{"formula": "amorphous Ga-Zn oxide (Ga:Zn = 1:2)", "case": "Zn atom (neighbours O at 1.96, 1.98, 1.99 and 2.20 Å; nearest metal Zn at 2.87 Å; 1.9 Å from the defect) at an O vacancy (charge +1; the missing O was bonded to 1 Ga and 2 Zn; nearest metals Ga at 1.7 Å, Zn at 1.9 Å, Zn at 2.3 Å, Ga at 3.0 Å and Ga at 3.5 Å)", "xc": "HSE06 on r2SCAN geometries", "remark": "not checked against measurements; a learned potential made the glass; the isotropic part lacks core polarization; this form is never the stable one in HSE06", "isotropic ⁶⁷Zn hyperfine coupling [MHz]": 94.0, "principal ⁶⁷Zn hyperfine value (smallest in size) [MHz]": 87.0, "principal ⁶⁷Zn hyperfine value (middle in size) [MHz]": 90.0, "principal ⁶⁷Zn hyperfine value (largest in size) [MHz]": 106}
{"formula": "Mg,O-codoped wurtzite Al₀.₇₅Sc₀.₂₅N with 2.08% of the cation sites occupied by Mg and 2.08% of the anion sites by O", "case": "unstressed, one Al₃₅Sc₁₂MgN₄₇O SQS, uniform polarity inversion across the flat-layer hexagonal state", "xc": "GGA-PBEsol", "remark": "not checked against measurements", "switching barrier [meV per formula unit]": 88.7, "energy of the reversed state relative to the start, with the dopants left in place [meV per formula unit]": 9.8}
{"formula": "amorphous 1:3:6 indium-gallium-zinc oxide", "case": "Ga atom (bonded to 4 O; 2.76 Å from the defect) at an O vacancy holding one H (charge -1; as H on metal; the missing O was bonded to 2 Ga and 1 Zn; nearest metals Ga at 1.8 Å, Zn at 2.0 Å, Ga at 2.4 Å, Zn at 2.5 Å and Zn at 3.1 Å)", "xc": "LAK on r2SCAN geometries", "remark": "such values missed their lab check; a learned potential made the glass; it may ionize in a larger cell; metals trap two of the electrons, and in HSE06 such forms are almost never as stable as charge +1", "quadrupole coupling C_Q of ⁷¹Ga [MHz]": -15.5}
{"formula": "CH₃C on Rh(111)", "xc": "r2SCAN+rVV10//rev-vdW-DF2", "remark": "the same calculation in rev-vdW-DF2 missed its lab check; the slab's lower magnetic state isn't used", "formation energy (against CH4(g) and H2(g)) [eV]": 0.91}
{"formula": "MoSi₂", "sg": "I4/mmm, #139", "case": "freestanding 1.95 nm (001) film, 15 atomic layers thick, terminated on each side by Si 1.29 Å above the next Mo plane before relaxation, current in the [110] direction at 300 K", "xc": "PBEsol on rescaled r2SCAN geometries", "remark": "not checked against measurements", "ballistic conductance per width (Fermi level shifted by -0.2 eV) [G₀/nm]": 6.21, "ballistic conductance per width (Fermi level shifted by -0.1 eV) [G₀/nm]": 4.82, "ballistic conductance per width (Fermi level shifted by +0.1 eV) [G₀/nm]": 6.46, "ballistic conductance per width (Fermi level shifted by +0.2 eV) [G₀/nm]": 8.39}
{"formula": "SiO₂ (amorphous, surface OH: 4.1 nm⁻²)", "case": "band of the umbrella of CH3 bonded to C (2 modes per cell) at the reacting site after the step O-H* + O-Hf(NEtMe)3* → (O)2Hf(NEtMe)2* + HNEtMe (earlier: Hf(NEtMe)4 binds at O-H and loses NEtMe as HNEtMe), slab model with a cell area of 1.5 nm²", "xc": "GGA-PBEsol", "remark": "not checked against measurements; one small patch, and a learned potential made the glass; the product may have lower forms; rough, from few k-points", "infrared intensity (per cell, summed over both in-plane directions) [km/mol]": 18}
{"formula": "Ga-substituted Al₀.₇₅Sc₀.₂₅N in the layered hexagonal phase, kept flat, with Ga at 16.7% cation-site occupancy", "case": "εxx = εyy = -1% referred to the wurtzite phase's (0001) plane, one SQS realization, Al₂₈Sc₁₂Ga₈N₄₈", "xc": "r2SCAN meta-GGA", "remark": "not checked against measurements", "lattice constant a [Å]": 3.199, "lattice constant c [Å]": 4.647}
{"formula": "one CH4 molecule on free-standing monolayer h-BN with a triangular nine-atom hole (six B and three N) whose 9 rim atoms each carry one H", "xc": "r2SCAN+rVV10", "remark": "r2SCAN+rVV10 missed its lab check on the few such cases measured", "energy relative to the free gas (at the transition state for passing through) [eV]": 0.026, "adsorption energy (in its physisorption well, negative if bound) [eV]": -0.183, "barrier to pass through the sheet from its physisorption well [eV]": 0.209}